First-principles data

Crystal & Space group & System & Functional & Remark & Result \\
\hline
surface-hydroxylated m-ZrO$_{2}$(-111) (4.5 OH_br/nm²) & - & C atom (in C4H12NSi; bonded to 2 H, N and C; one of 2 alike) of the adsorbed product of the step O-H* + SiH2(NEt2)2 → O-SiH2(NEt2)* + HNEt2, adsorbed at an areal density of 0.75/nm² & r²SCAN ΔSCF on r²SCAN+rVV10 geometries & its lab check passed, but had no case like this; the product may have lower forms & C 1s core-level binding energy (CLBE, from the surface's pre-adsorption vacuum level, aligned to one measured peak) 290.69 eV \\
amorphous Al2O3 with 7.2 OH per nm² & - & reaction O-H* + Hf(MeCp)2Me(OMe) → O-Hf(MeCp)2(OMe)* + CH4 (Hf(MeCp)2Me(OMe) = methoxo(methyl)bis(methylcyclopentadienyl)hafnium), 2.22 nm² cell, gas at 10 Pa & transition-state theory on ωB97M-V//r²SCAN+rVV10 & r2SCAN+rVV10 missed its lab check on sticking probabilities; one patch of a glass that a learned potential made; the slab has a lower form & log10(k_−1/s⁻¹) for the reverse step at 250 °C -9.2; log10 of the reaction probability per surface collision at 250 °C -2.3 \\
Al on Mo's site in a stack of monoclinic HfO2(010) between Mo(110) electrodes & - & electrode termination layer at interface 1, bonded to 10 Mo and 1 O atoms, sheet density 9.4×10¹³/cm² & DFT-PBEsol & one site in one model; not checked against measurements & formation energy at the electrode's Fermi level (against fcc Al and bcc Mo) -0.83 eV \\
gas-phase dissociative electron attachment e⁻ + Si(OMe) → Si⁻ + OCH3 & - & - & ωB97M-V//ωB97X-D3(BJ) & not checked against measurements & reaction threshold energy from thermochemistry at 0 K 3.26 eV \\
L10 PtZn & - & - & PBEsol + Boltzmann transport & the same calculation in r2SCAN missed its lab check & phonon-limited electrical resistivity along a at 673 K 8.23 μΩ-cm; electrical resistivity due to phonon scattering at 673 K, current along c 5.45 μΩ-cm; phonon-limited electrical resistivity at 673 K, averaged over directions 7.04 μΩ-cm \\
an isolated pair of neutral Nb and Xe atoms & - & lowest electronic state found, head-on collision, by centre-of-mass energy & scalar-relativistic CCSD(T) & not checked against measurements & r$_{min}$(E = 1000 eV) 0.711 angstrom; r$_{min}$(E = 3000 eV) 0.508 angstrom \\
amorphous 3:1:1 indium-gallium-zinc oxide & - & O atom (neighbours Ga at 1.92 Å (which has 4 O), Zn at 1.99 Å (4 O), In at 2.15 Å (5 O), In at 2.48 Å (6 O); 2.55 Å from the defect) at an O vacancy (charge 0; the missing O was bonded to 2 In, 1 Ga and 1 Zn; nearest metals In at 1.4 Å, Ga at 1.7 Å, Zn at 2.5 Å, In at 2.5 Å and In at 3.7 Å) & r²SCAN with half a core hole & such values missed their lab check; a learned potential made the glass & change in oxygen K-edge X-ray absorption onset energy from that of the same atom without the defect -0.16 eV; shift in the center of gravity of the O K-edge absorption relative to the same atom without the defect -0.30 eV \\
LaAuSb & P63/mmc & r2SCAN structure & PBEsol + Boltzmann transport with a constant mean free path & not checked against measurements; without dispersion, so weakly bound layers or chains may lie too far apart; its Fermi surface is small, so slight doping could change this greatly & Δρ$_{⊥}$/ρ$_{0}$ (orbital, averaged over three axes, Bλ = 100 T·nm) 12 %; Δρ$_{⊥}$/ρ$_{0}$ (orbital, averaged over three axes, Bλ = 1000 T·nm) 280 %; three-axis-averaged longitudinal orbital magnetoresistance at Bλ = 100 T·nm 4.1 %; three-axis-averaged longitudinal orbital magnetoresistance at Bλ = 1000 T·nm 23 % \\
(001) surface of SnF$_{4}$ & - & reaction SnCl3* + F* + SiCl4(g) → SnCl4* + SiFCl3(g) at a top Sn atom (originally bonded to 6 F), simulation cell with a 1.65 nm² cross-section parallel to the surface & ωB97M-V//r²SCAN+rVV10 & not checked against measurements; a state may be metastable & ΔE$_{rxn}$ for the ligand-uptake step -0.13 eV \\
CsCl-type RuAl(110) on both sides of 3 atomic planes of Ta-terminated rock-salt TaN(111) & - & bottom-to-top order, 8:12:8 commensurate interface supercell (surface cells per layer), max. strain 3%, layer-to-layer twist of close-packed rows 7°, then 7° & DFT-r2SCAN & an idealized interface & interface distance d$_{int}$ between TaN and the bottom RuAl 2.27 angstrom; smallest aluminum-nitrogen distance between the lower RuAl and the TaN 3.70 angstrom; smallest aluminum-tantalum distance between the lower RuAl and the TaN 2.76 angstrom; smallest ruthenium-nitrogen distance between the lower RuAl and the TaN 3.54 angstrom; smallest ruthenium-tantalum distance between the lower RuAl and the TaN 2.48 angstrom \\
cubic Nb (columbium) & Im-3m, no. 229 & Si replacing Nb at the coherent twin interface with (112) twin plane, translated along the interface relative to the ideal geometry & RPBE on r²SCAN geometries & not checked against measurements; the reference site may not be converged & segregation energy at the site closest to the fault plane (negative = bound) -0.145 eV \\
pristine Mo(110) & - & reaction [C5H14NSi]* + Mo(NMe2)4 → NMe2* + [C5H14NSi]Mo(NMe2)3* (Mo(NMe2)4 = tetrakis(dimethylamido)molybdenum) at a full inhibitor layer of (dimethylamino)trimethylsilane (bound by SiMe3(NMe2) → SiC5H14N* + ½ H2; 2.0 per nm²), cell footprint 1.54 nm², gas pressure set to 10 Pa & transition-state theory on rev-vdW-DF2//r²SCAN+rVV10 & not checked against measurements; an unconfirmed saddle; the product can fall back, so it assumes a further step that takes 1 s; with estimated vibrations & base-10 logarithm of the per-site net rate in s⁻¹ at 150 °C, assuming no competing reactions -23.7; base-10 logarithm of the per-site net rate in s⁻¹ at 250 °C, assuming no competing reactions -22.5; base-10 logarithm of the per-site net rate in s⁻¹ at 350 °C, assuming no competing reactions -21.6 \\
amorphous InGaZnO4 (cooled at 270 K/ps) & - & O atom (bonded to 1 In and 2 Ga; 3.27 Å from the defect) at an O vacancy (charge 0; the missing O was bonded to 2 In and 2 Zn; nearest metals Zn at 1.5 Å, Zn at 1.9 Å, In at 1.9 Å, In at 2.4 Å and Ga at 3.5 Å) & LAK on r²SCAN geometries & such values missed their lab check; a learned potential made the glass & nuclear quadrupole coupling constant C_Q of ¹⁷O 4.02 MHz \\
amorphous Ga$_{2}$O$_{3}$ (a-Ga$_{2}$O$_{3}$) & - & O atom (neighbours Ga at 1.85 Å (which has 3 O), Ga at 1.89 Å (5 O), Ga at 1.99 Å (5 O); 5.03 Å from the defect) at an O vacancy holding two H (charge +1; as one H on metal and a hydroxyl; the missing O was bonded to 3 Ga; nearest metals Ga at 2.0 Å, Ga at 2.2 Å, Ga at 2.6 Å, Ga at 2.7 Å and Ga at 2.9 Å) & DFT-r2SCAN & not checked against measurements; a learned potential made the glass; this form is never the stable one in HSE06 & contact hyperfine parameter for O-17 -66.5 MHz; ¹⁷O hyperfine coupling A$_{xx}$ (smallest-magnitude principal value) -56.2 MHz; ¹⁷O hyperfine coupling A$_{yy}$ (intermediate-magnitude principal value) -57.2 MHz; ¹⁷O HFC tensor principal value of greatest magnitude -86.2 MHz \\
cubic yttrium sesquioxide & - & $\mathrm{C_{Y}}$, substitutional on Wyckoff letter d (multiplicity 24), surrounded by 6 oxygen atoms averaging 2.28 Å away & DD-RSH-CAM & - & d$_{min}$(C–O), q = -3 1.49 angstrom; distance of the C atom from the lattice site, charge -3 2.28 angstrom \\
4H-carborundum & P6$_{3}$mc, no. 186 & $\mathrm{Er_{Si}}$, 4H, Si(k) site, q = -1 & DFT-r2SCAN & - & Er self-force constant along the softest principal axis 20.9 eV/Å²; on-site force constant of Er along the intermediate principal axis 24.1 eV/Å²; maximum principal value of the onsite force-constant tensor Φ$_{ii}$ of the erbium atom 24.1 eV/Å² \\
the gas-phase reaction ScPh3 → ScPh2 + Ph & - & - & ωB97M-V//PBE0-D3(BJ) & not checked against measurements & enthalpy of bond dissociation at 298 K 349.4 kJ/mol; reaction Gibbs free energy at 298 K and 1 bar 291 kJ/mol; reaction Gibbs free energy at 500 K and 1 bar 249 kJ/mol; reaction Gibbs free energy at 700 K and 1 bar 209 kJ/mol \\
isolated neutral Rb–Nb diatomic system & - & lowest electronic state found, relative to the separated-atom limit & scalar-relativistic PBE0 & not checked against measurements & two-body interaction energy at 2.2 Å separation 1.525 eV; two-body interaction energy at 2.4 Å separation 0.431 eV; two-body interaction energy at 2.6 Å separation -0.095 eV; two-body interaction energy at 2.8 Å separation -0.345 eV \\
α-MoSi2 & I4/mmm & Zn on Mo's site & DFT-PBEsol & not checked against measurements & lowest principal elastic dipole moment (positive sign: defect expands the lattice) -0.5 eV; P$_{2}$, elastic dipole tensor eigenvalue with P$_{1}$ ≤ P$_{2}$ ≤ P$_{3}$ (positive for expansion) 6.6 eV; maximum eigenvalue of the elastic dipole tensor P$_{ij}$ (positive = expansive) 6.6 eV \\
gas-phase reaction SnH3(NEtMe) → SnH3(NHMe) + C2H4 & - & - & transition-state theory on r²SCAN-D4//PBE0-D3(BJ) & not checked against measurements & log10[k∞(200 °C)/s⁻¹] -13.8; log10[k∞(300 °C)/s⁻¹] -9.1; log10[k∞(400 °C)/s⁻¹] -5.7 \\
reaction Ti(CH3CH(CH3)O)N* → Ti(CH3CH(CH3)O)* + N* on N/Ti-terminated TiN(100) & - & - & harmonic transition-state theory on rev-vdW-DF2 & this method missed its lab check on barriers & log10 k$_{fwd}$ (s⁻¹) at 200 °C -20.9; log10 k$_{fwd}$ (s⁻¹) at 300 °C -14.8; log10 k$_{fwd}$ (s⁻¹) at 400 °C -10.5; log10 of the reverse rate coefficient in s⁻¹ per surface site at 300 °C, for unit coverages of the reacting species 10.5 \\
gas-phase dissociation c-C5F10⁻ → C5F9⁻ (SMILES F[C]1C(F)(F)C(F)(F)C(F)(F)C1(F)F) + F & - & parent molecule: decafluorocyclopentane & ωB97M-V//ωB97X-D3(BJ) & not checked against measurements & dissociation energy (T = 0 K) 2.34 eV \\
the aqueous cleavage of the Si-C bond of Si(OH)3-CH=CH2 (a cluster model of a low-k film, as made or after a plasma) by HF2⁻ & - & 3 further explicit waters, etchant at 1 mol/L, associative path & PBE0-D3(BJ)/SMD//B3LYP-D4 & this method missed its lab check; the change with temperature is unreliable & log10 k (Eyring, per bond, k in s⁻¹, 80 °C, 1 M etchant) -6.4 \\
gas-phase ion-pair formation e⁻ + Si(NMe2)(OMe) → Si(NMe2)⁺ + OCH3⁻ + e⁻ & - & - & ωB97M-V//ωB97X-D3(BJ) & not checked against measurements & reaction threshold energy from thermochemistry at 0 K 9.38 eV \\